| compound | space group | system | theory | remark | photon energy at which absorption reaches 1 per μm [eV] |
|---|---|---|---|---|---|
| Cs2Se | No. 62 | - | an independent-particle absorption spectrum (r2SCAN, shifted to HSE06's gap) | 0.37 eV above the gap | 3.31 |
| Cs4KLiGa2F12 | R-3m | - | r2SCAN with independent particles and HSE06's gap, where absorption reaches 1 per μm | 0.31 eV above the gap | 9.00 |
| Li2BeSiS4 | I-4 | - | r2SCAN+rVV10 with independent particles and HSE06's gap, where absorption reaches 1 per μm | 0.82 eV above the gap | 5.01 |
| Sr2SbCl | I41/amd | - | r2SCAN with independent particles and G0W0's gap, where absorption reaches 1 per μm | - | 2.14 |
| PbGa2O5 | No. 63 | gap: HSE06, wavelength: 589, thickness: 500 | r2SCAN with independent particles and HSE06's gap, where absorption reaches 1 per μm | by direct transitions alone, 0.69 eV above the indirect gap | 3.02 |
| CuMgGaSe3 | No. 8 | - | r2SCAN+rVV10 with independent particles and HSE06's gap, where absorption reaches 1 per μm | - | 1.51 |
| Si2BP | P2221 | - | an independent-particle absorption spectrum (r2SCAN, shifted to G0W0's gap) | 0.53 eV above the gap | 1.20 |
| CdGaPS | No. 160 | - | r2SCAN+rVV10 with independent particles and HSE06's gap, where absorption reaches 1 per μm | - | 2.26 |
| Nd3NS3 | Pnma | - | r2SCAN with independent particles and HSE06's gap, where absorption reaches 1 per μm | 0.66 eV above the gap | 2.56 |
| Y2Hf2O5S2 | No. 139 | - | r2SCAN with independent particles and HSE06's gap, where absorption reaches 1 per μm | - | 3.78 |
| Ag2HgSiO4 | Fmm2 | - | r2SCAN+rVV10 with independent particles and HSE06's gap, where absorption reaches 1 per μm | by direct transitions alone, 0.40 eV above the indirect gap | 1.57 |
| CaFe2O4-type SrY2O4 | - | - | r2SCAN with independent particles and HSE06's gap, where absorption reaches 1 per μm | 0.66 eV above the gap | 5.96 |